First-principles data

compound & symmetry & method & remark & energy relative to the composition-weighted average of MoN and NbN in their P63/mmc forms [meV/atom] \\
\hline
hexagonal Mo$_2$NbN$_3$ & P6$_3$22, hexagonal & HSE12 & doubtful: it includes the strain energy of another functional's geometry & -8.464 \\
NbMoN2 & P-31m & HSE12 & doubtful: it includes the strain energy of another functional's geometry & -14.54 \\